HSE12 run on Sc₃S₂ (R3̄m), shear strain of +4.5% between the [112̄0] and [0001] directions finished: DOS near EF (about ±0.2 eV) = 0.488 states/eV per atom, strain energy per atom = 7.742 meV atom⁻¹, shear stress τ = 2.818 GPa
HSE06 hybrid DFT run on V₄Pd (Fmmm) finished: lowest ω_opt(Γ) (< 0 if imaginary) = 31.90 cm-1